First-principles data

## MnAl₆Sn₂ in P6̄2m, hexagonal
MACE-MPA-0 (machine-learned potential) results
Voigt–Reuss–Hill shear modulus: 9.95 GPa
Hill Young's modulus EH: 28.36 GPa
elastic modulus C11: 78.51 GPa
elastic modulus C12: 68.37 GPa
elastic modulus C13: 49.91 GPa
elastic modulus C33: 78.96 GPa

## Zn₈S₅Se₂Te in P3m1, trigonal
Stillinger-Weber (force field) results
Voigt–Reuss–Hill shear modulus: 34.20 GPa
Hill Young's modulus EH: 91.76 GPa
elastic modulus C11: 156.9 GPa
elastic modulus C12: 79.46 GPa
elastic modulus C13: 66.36 GPa
elastic modulus C33: 134.5 GPa

## Rb₂SiAsP in Ima2, orthorhombic
PET-OMAD-S (machine-learned potential) results
Voigt–Reuss–Hill shear modulus: 11.19 GPa
Hill Young's modulus EH: 28.44 GPa
Poisson's ratio (Hill): 0.271
longitudinal wave velocity of the polycrystalline aggregate: 3.269 km s⁻¹
polycrystalline transverse sound velocity: 1.832 km s⁻¹
Debye temperature ΘD from the average sound velocity: 194.5 K

## CrFe₅Pd₂ in I4/mmm, tetragonal
PET-OMat-S (machine-learned potential) results
Voigt–Reuss–Hill shear modulus: 47.92 GPa
Hill Young's modulus EH: 128.6 GPa
elastic modulus C11: 160.6 GPa
elastic modulus C12: 130.6 GPa
elastic modulus C13: 113.2 GPa
elastic modulus C33: 178.8 GPa

## Mg2GdAg in I4/mmm
MACE-MPA-0 (machine-learned potential) results
Voigt–Reuss–Hill shear modulus: 22.33 GPa
Hill Young's modulus EH: 58.31 GPa
Poisson's ratio (Hill): 0.306
longitudinal wave velocity of the polycrystalline aggregate: 3.717 km s⁻¹
polycrystalline transverse sound velocity: 1.967 km s⁻¹
Debye temperature ΘD from the average sound velocity: 231.6 K

## Hf₃FeCo₂ in P3̄m1, trigonal
MACE-MPA-0 (machine-learned potential) results
Voigt–Reuss–Hill shear modulus: 63.08 GPa
Hill Young's modulus EH: 164.8 GPa
elastic modulus C11: 226.6 GPa
elastic modulus C12: 100.4 GPa
elastic modulus C13: 100.0 GPa
elastic modulus C33: 224.2 GPa

## Cd₃Hg₂STe₄ in R3m, rhombohedral
DFT (PBEsol) results
Voigt–Reuss–Hill shear modulus: 13.92 GPa
Hill Young's modulus EH: 37.74 GPa
elastic modulus C11: 66.23 GPa
elastic modulus C12: 34.31 GPa
elastic modulus C13: 30.05 GPa
elastic modulus C33: 71.50 GPa

## Pb₃Sn₂HgSe₆ in C2/m, monoclinic
PET-MAD-S 1.6 (machine-learned potential) results
Voigt–Reuss–Hill shear modulus: 19.38 GPa
Hill Young's modulus EH: 51.51 GPa
Poisson's ratio (Hill): 0.329
longitudinal wave velocity of the polycrystalline aggregate: 3.158 km s⁻¹
polycrystalline transverse sound velocity: 1.596 km s⁻¹
Debye temperature ΘD from the average sound velocity: 175.7 K

## Fe2AsCl in R3m
MACE-MPA-0 (machine-learned potential) results
Voigt–Reuss–Hill shear modulus: 26.69 GPa
Hill Young's modulus EH: 69.19 GPa
elastic modulus C11: 71.78 GPa
elastic modulus C12: 32.59 GPa
elastic modulus C13: 39.96 GPa
elastic modulus C33: 188.2 GPa

## Hg₃ZnSe₂Te₂ in R3m, rhombohedral, same cell size and shape as Cd₃ZnSe₂Te₂
PET-OMat-S (machine-learned potential) results
Voigt–Reuss–Hill shear modulus: 14.44 GPa
Hill Young's modulus EH: 38.92 GPa
elastic modulus C11: 65.72 GPa
elastic modulus C12: 31.62 GPa
elastic modulus C13: 28.40 GPa
elastic modulus C33: 73.50 GPa

## FeCu₂Ga₃ in P4/mmm, tetragonal
PET-OMat-S (machine-learned potential) results
Voigt–Reuss–Hill shear modulus: 35.43 GPa
Hill Young's modulus EH: 96.67 GPa
elastic modulus C11: 149.9 GPa
elastic modulus C12: 110.1 GPa
elastic modulus C13: 102.7 GPa
elastic modulus C33: 139.2 GPa

## CrSn₂TaO₈ in Immm, orthorhombic
DFT (PBEsol) results
Voigt–Reuss–Hill shear modulus: 96.89 GPa
Hill Young's modulus EH: 251.9 GPa
largest local spin magnetic moment μ_spin: 2.465 μB
Poisson's ratio (Hill): 0.300
longitudinal wave velocity of the polycrystalline aggregate: 6.852 km s⁻¹
polycrystalline transverse sound velocity: 3.662 km s⁻¹

## NaRb₂Ag₃BiSb in R3m, rhombohedral
PET-OMat-S (machine-learned potential) results
Voigt–Reuss–Hill shear modulus: 2.51 GPa
Hill Young's modulus EH: 6.81 GPa
elastic modulus C11: 14.88 GPa
elastic modulus C12: 5.39 GPa
elastic modulus C13: 3.84 GPa
elastic modulus C33: 14.97 GPa

## Au₃Sc₃S₃Te₂Se in Cm, monoclinic
PET-OMAD-S (machine-learned potential) results
Voigt–Reuss–Hill shear modulus: 20.83 GPa
Hill Young's modulus EH: 54.82 GPa
Poisson's ratio (Hill): 0.316
longitudinal wave velocity of the polycrystalline aggregate: 3.313 km s⁻¹
polycrystalline transverse sound velocity: 1.720 km s⁻¹
Debye temperature ΘD from the average sound velocity: 202.4 K

## Rh₂Ni₄In₇Sn in Pm, monoclinic
PET-OMat-S (machine-learned potential) results
Voigt–Reuss–Hill shear modulus: 22.86 GPa
Hill Young's modulus EH: 63.10 GPa
Poisson's ratio (Hill): 0.380
longitudinal wave velocity of the polycrystalline aggregate: 3.784 km s⁻¹
polycrystalline transverse sound velocity: 1.664 km s⁻¹
Debye temperature ΘD from the average sound velocity: 207.5 K

## Cd₂SiGeO₆ in R3̄, rhombohedral, R3̄ site ordering, fraction of unlike pairs = 100%
MACE-MPA-0+D3(BJ) (machine-learned potential) results
Voigt–Reuss–Hill shear modulus: 56.75 GPa
Hill Young's modulus EH: 152.6 GPa
highest zone-center phonon frequency of the computed cell: 754.2 cm^-1
ΔE relative to the R3 configuration: 0.318 meV/atom
Poisson's ratio (Hill): 0.344
longitudinal wave velocity of the polycrystalline aggregate: 6.135 km s⁻¹

## NaTbTe2 in R-3m
MACE-MPA-0 (machine-learned potential) results
Voigt–Reuss–Hill shear modulus: 17.83 GPa
Hill Young's modulus EH: 43.82 GPa
elastic modulus C11: 60.73 GPa
elastic modulus C12: 15.11 GPa
elastic modulus C13: 13.67 GPa
elastic modulus C33: 40.49 GPa

## Sr₃Ga₂O₆ in R3̄c, rhombohedral
MACE-MPA-0 (machine-learned potential) results
Voigt–Reuss–Hill shear modulus: 23.15 GPa
Hill Young's modulus EH: 62.15 GPa
elastic modulus C11: 119.5 GPa
elastic modulus C12: 78.87 GPa
elastic modulus C13: 30.29 GPa
elastic modulus C33: 93.88 GPa

## Zn₂PbSe₄ in I4̄2m, tetragonal, same cell size and shape as Zn₂SnSe₄
DFT (PBEsol) results
remark: doubtful: differences from other cells or methods may come from unequal k-meshes, smearings or other settings
Voigt–Reuss–Hill shear modulus: 18.92 GPa
Hill Young's modulus EH: 47.77 GPa
elastic modulus C11: 47.01 GPa
elastic modulus C12: 21.08 GPa
elastic modulus C13: 28.71 GPa
elastic modulus C33: 53.69 GPa

## simple cubic antimony
PET-OMAD-S (machine-learned potential) results
Voigt–Reuss–Hill shear modulus: 30.76 GPa
Hill Young's modulus EH: 79.13 GPa
elastic modulus C11: 144.6 GPa
elastic modulus C12: 20.27 GPa
elastic modulus C44: 18.40 GPa
Poisson's ratio (Hill): 0.286
expt.: Sb (A7, R-3m): shear modulus = 20.7 GPa; Sb (rhombohedral, R-3m): Young's modulus = 78 GPa; Sb (α-As type, R-3m): Poisson's ratio = 0.25

## InScBi in P4/nmm, tetragonal
MACE-MPA-0 (machine-learned potential) results
Voigt–Reuss–Hill shear modulus: 16.29 GPa
Hill Young's modulus EH: 42.64 GPa
elastic modulus C11: 43.13 GPa
elastic modulus C12: 25.58 GPa
elastic modulus C13: 31.31 GPa
elastic modulus C33: 99.48 GPa

## Ti₂Pt₂InSb in I4̄2d, tetragonal
MACE-MPA-0 (machine-learned potential) results
Voigt–Reuss–Hill shear modulus: 47.66 GPa
Hill Young's modulus EH: 126.9 GPa
elastic modulus C11: 174.4 GPa
elastic modulus C12: 101.8 GPa
elastic modulus C13: 98.38 GPa
elastic modulus C33: 180.7 GPa

## MgCdS₂ in P4̄m2, tetragonal
DFT (r2SCAN) results
Voigt–Reuss–Hill shear modulus: 18.92 GPa
Hill Young's modulus EH: 51.36 GPa
elastic modulus C11: 92.45 GPa
elastic modulus C12: 35.77 GPa
elastic modulus C13: 52.97 GPa

## MgCuSn₂ in Cmcm, orthorhombic
PET-OMat-S (machine-learned potential) results
Voigt–Reuss–Hill shear modulus: 7.91 GPa
Hill Young's modulus EH: 22.61 GPa
Poisson's ratio (Hill): 0.428
longitudinal wave velocity of the polycrystalline aggregate: 3.198 km s⁻¹
polycrystalline transverse sound velocity: 1.131 km s⁻¹
Debye temperature ΘD from the average sound velocity: 136.9 K

## SiSb4S7 in P-3m1
r2SCAN+rVV10 results
Voigt–Reuss–Hill shear modulus: 25.06 GPa
Hill Young's modulus EH: 62.04 GPa
elastic modulus C11: 105.0 GPa
elastic modulus C12: 29.15 GPa
elastic modulus C13: 19.55 GPa

## MgMo₅S₈ in F4̄3m, cubic
DFT (r2SCAN) results
Voigt–Reuss–Hill shear modulus: 41.50 GPa
Hill Young's modulus EH: 112.6 GPa
elastic modulus C11: 183.3 GPa
elastic modulus C12: 104.8 GPa
elastic modulus C44: 43.03 GPa

## RbNa₂Bi in Pmmn, orthorhombic
WC results
Voigt–Reuss–Hill shear modulus: 6.74 GPa
Hill Young's modulus EH: 17.01 GPa
total-energy difference E − E_Fm3̄m: 9.07 meV/atom
Poisson's ratio (Hill): 0.261
longitudinal wave velocity of the polycrystalline aggregate: 2.356 km s⁻¹
polycrystalline transverse sound velocity: 1.340 km s⁻¹

## Mg₇Ga in P6̄m2, hexagonal
MACE-MPA-0 (machine-learned potential) results
Voigt–Reuss–Hill shear modulus: 17.80 GPa
Hill Young's modulus EH: 46.26 GPa
elastic modulus C11: 63.02 GPa
elastic modulus C12: 28.08 GPa
elastic modulus C13: 23.96 GPa
elastic modulus C33: 67.69 GPa

## SrMgZnSi₂ in I4̄, tetragonal
PET-OMat-S (machine-learned potential) results
Voigt–Reuss–Hill shear modulus: 36.56 GPa
Hill Young's modulus EH: 89.18 GPa
highest zone-center phonon frequency of the computed cell: 379.7 cm^-1
ΔE relative to the I4̄m2 configuration: -4.032 meV/atom
Poisson's ratio (Hill): 0.220
longitudinal wave velocity of the polycrystalline aggregate: 5.258 km s⁻¹

## TiPdGe in Pnma, orthorhombic
PET-OMat-S (machine-learned potential) results
Voigt–Reuss–Hill shear modulus: 63.66 GPa
Hill Young's modulus EH: 167.4 GPa
Poisson's ratio (Hill): 0.315
longitudinal wave velocity of the polycrystalline aggregate: 5.441 km s⁻¹
polycrystalline transverse sound velocity: 2.826 km s⁻¹
Debye temperature ΘD from the average sound velocity: 375.6 K

## Ir2NbVO8 in Pmmm
PET-OMat-S (machine-learned potential) results
Voigt–Reuss–Hill shear modulus: 84.77 GPa
Hill Young's modulus EH: 226.2 GPa
Poisson's ratio (Hill): 0.334
longitudinal wave velocity of the polycrystalline aggregate: 6.481 km s⁻¹
polycrystalline transverse sound velocity: 3.235 km s⁻¹
Debye temperature ΘD from the average sound velocity: 482.8 K

## cubic perovskite cesium cadmium chloride
DFT (LDA) results
Voigt–Reuss–Hill shear modulus: 18.81 GPa
Hill Young's modulus EH: 49.11 GPa
elastic modulus C11: 79.39 GPa
elastic modulus C12: 23.48 GPa
elastic modulus C44: 14.35 GPa
Poisson's ratio (Hill): 0.306